Formula, Symmetry, Case, Method, Remark, Result
tin–oxygen bond rupture by the combined action of HF and H3O⁺ in water for the SnF3–OSi(OH)3 cluster representing tin silicate, -, "3 more waters included explicitly, 1 mol dm⁻³ etchant with its components already associated, metal first takes up the new ligand", PBE0-D3(BJ)/SMD//B3LYP-D4, "this method missed its lab check; the metal has fewer neighbors than in many solids, so may react far more easily than its film; the metal may hold too few waters; ωB97M-V's barriers on metals are below measured ones; forms with a further bridge, which can be much lower, were left out", "Gibbs energy barrier at 25 °C (largest rise from the reactants or any minimum reached first) 44.8 kJ/mol; log10 of the Eyring rate per bond in s⁻¹ (25 °C, 1 mol/L of preassociated etchant) 4.9"
amorphous InGaZnO_x (In/Ga/Zn molar ratio 1/4/1), -, "O atom (of a hydroxyl; neighbours Zn at 1.91 Å (which has 4 O), In at 2.18 Å (6 O); H at 0.973 Å; 0.97 Å from the defect) at interstitial H (charge +1; as a hydroxyl; nearest metals Zn at 2.4 Å, Ga at 2.6 Å, In at 2.7 Å, Ga at 2.9 Å and Ga at 3.3 Å)", r2SCAN with half a core hole, such values missed their lab check; a learned potential made the glass, shift of the onset of the O K-edge absorption (relative to the same atom without the defect) 1.45 eV; shift of the centroid of the O K-edge absorption (relative to the same atom without the defect) 1.03 eV
Rh(C2H4) adsorbed on Al/Rh-terminated RhAl(110) precovered with 5.9 AlCl per nm², -, 1.01 nm² cell, r2SCAN+rVV10//rev-vdW-DF2, the same calculation in rev-vdW-DF2 missed its lab check on clean surfaces; an adsorbed state may be short-lived, "formation energy (against Rh(s), CH4(g) and H2(g)) 0.31 eV; change in adsorption energy from the clean surface (positive if weaker) -1.80 eV"
Lu2Ni2Al, No. 71, -, r²SCAN, not checked against measurements, ballistic conductance per area (across the (001) plane) 0.524 ×10¹⁵ S/m²; ballistic conductance per area (across the (100) plane) 0.676 ×10¹⁵ S/m²; ballistic conductance per area (across the (010) plane) 0.356 ×10¹⁵ S/m²; ballistic conductance per area (across the (110) plane) 0.597 ×10¹⁵ S/m²; ballistic conductance per area (across the (101) plane) 0.687 ×10¹⁵ S/m²; ballistic conductance per area (across the (011) plane) 0.417 ×10¹⁵ S/m²
tetragonal strontium titanate, No. 140, "technetium atom occupying a titanium lattice site, charge 0, spin 3/2, about C1 symmetry, nucleus: Tc with 6 O at 1.97 to 2.00 Å, part of the defect and with the most spin", HSE06, some of the distortion may be the host's own, net spin on the atom (in its Voronoi cell) 2.216 electrons; net s spin on the atom (in its PAW sphere) 0.009 electrons; net p spin on the atom (in its PAW sphere) 0.006 electrons; net d spin on the atom (in its PAW sphere) 2.136 electrons; net f spin on the atom (in its PAW sphere) 0.002 electrons
(001)-oriented ferroelectric Hf0.5Zr0.5O2 film (Pca2_1) sandwiched between short-circuited TaN(001) electrodes, -, "NaCl-type TaN strained onto a cation-ordered film of 8 cation planes, sharp-interface monodomain model, polarization relative to the cubic CaF₂-type structure", RPBE on r2SCAN+rVV10 geometries, not checked against measurements; the electrode is strained by up to 6.9%, out-of-plane electric field in the film (negative if it opposes the polarization) -2.4 MV/cm
CCCHCHO(a) → CHCHCC(a) + O(a) on the Ir(100) facet, -, -, RPBE//rev-vdW-DF2, -, activation barrier from the adsorbed reactant 0.97 eV
4H-silicon carbide, No. 186, "sulfur atom occupying a silicon lattice site, 4H polytype, charge -1, spin 1/2, on the quasi-cubic site of Si, about Cs symmetry, nucleus: C with 4 Si at 1.88 to 1.89 Å, 2.96 Å from the atom with the most spin, mean of 2 alike", DD-PBE0 on HSE06 geometries, -, isotropic ¹³C hyperfine coupling a 20.7 MHz; axial ¹³C hyperfine coupling b (A∥ = a + 2b) 0.30 MHz; net spin on the atom (in its Voronoi cell) 0.012 electrons
pristine gold (111) substrate, -, "O atom (in ClMoO2; bonded to Mo; one of 2 alike) of the adsorbed product of the step MoO2Cl2 → MoO2Cl* + Cl*, 0.86 nm⁻² coverage", r2SCAN ΔSCF on r2SCAN+rVV10 geometries, not checked against measurements; the real surface's full reconstruction is left out; the product may have lower forms, "core-level O 1s binding-energy shift (relative to O bonded to Mo in gaseous MoO2Cl2, after adding the adsorbate-free surface's work function) -3.47 eV; initial-state part of the O 1s shift (relative to O bonded to Mo in gaseous MoO2Cl2, after adding the adsorbate-free surface's work function) -0.50 eV; final-state (screening) part of the O 1s shift (relative to O bonded to Mo in gaseous MoO2Cl2, after adding the adsorbate-free surface's work function) -2.97 eV"
individual tin atom adsorbed on Si(111) whose outermost atoms are each terminated by one fluorine atom, -, -, GGA-PBEsol, "the same calculation in r2SCAN+rVV10 missed its lab check on metal adatoms; the adatom is metastable, as it's lower once it enters or rearranges the surface; an idealized termination", adsorption energy from the free atom (negative if bound) -1.295 eV
zircon-type ZrSiO4, -, tungsten interstitial defect, r2SCAN with HSE06 band edges, "a lower state may be missing; spin-orbit coupling matters here, and is left out; less sure for a partly filled d or f shell; an unsure finite-size correction; a charge may not be stable; the host's gap may be too narrow", transition level above valence band (+5/+4) 2.47 eV; transition level below conduction band (+5/+4) 3.98 eV; transition level above valence band (+4/+3) 2.67 eV; transition level below conduction band (+4/+3) 3.78 eV
(CH3)2NNH2* dissociation to CH3N(CH2)NH2* + H* on NH/Ru(0001) with 9.8 NH species/nm², -, in-plane cell area 1.02 nm², harmonic transition-state theory on optB88-vdW//rev-vdW-DF2, "the same calculation in rev-vdW-DF2 missed its lab check on clean surfaces' barriers; the layer rearranges into a higher form than its reference, and a lower one may exist; may be too fast, as any rise to the separated fragments isn't counted", "log10 of the forward rate constant in s⁻¹ (200 °C) 0.3; log10 of the forward rate constant in s⁻¹ (300 °C) 2.2; log10 of the forward rate constant in s⁻¹ (400 °C) 3.5; log10 of the reaction probability per collision from the gas (300 °C, if the layer doesn't block it) -8.1"
NbN (niobium nitride), No. 187, "V_N–F complex, 6 Nb and 8 N around the F atom, energy to form the vacancy counted, F2 gas as the F source, removed N placed in a pure N reservoir", r2SCAN+rVV10 on rescaled r2SCAN geometries, not checked against measurements, solution energy (without zero-point energy) 1.29 eV; solution energy (with zero-point energy from r2SCAN) 1.32 eV
atomic B on the TiN(100) surface, -, "1.4 B atoms/nm², most stable site", rev-vdW-DF2, this method missed its lab check on pure metals, "adsorption energy (B taken from gaseous BH3 minus 3/2 H2, negative if exothermic) 0.64 eV"
hexagonal gallium nitride, -, "magnesium atom occupying a gallium lattice site paired with a magnesium atom occupying a gallium lattice site, charge -1, spin 1/2, about Cs symmetry, nucleus: Ga with 4 N at 1.91 to 1.96 Å, 3.7 Å from the atom with the most spin, mean of 2 alike", HSE06, -, quadrupole coupling eQVzz/h of ⁶⁹Ga -11.6 MHz; field-gradient asymmetry η 0.49; net spin on the atom (in its Voronoi cell) -0.001 electrons; net p spin on the atom (in its PAW sphere) -0.001 electrons
amorphous InGaZnO_x (In/Ga/Zn molar ratio 1/2/1), -, "O atom (bonded to 2 Ga and 1 Zn; to 1 In, 2 Ga and 1 Zn without the defect; 2.82 Å from the defect) at an O vacancy holding one H (charge +1; as H on metal; the missing O was bonded to 1 In and 2 Ga; nearest metals Ga at 1.8 Å, Ga at 2.2 Å, In at 3.3 Å, In at 3.4 Å and Ga at 3.5 Å)", LAK on r2SCAN geometries, such values missed their lab check; a learned potential made the glass, quadrupole coupling C_Q of ¹⁷O 3.33 MHz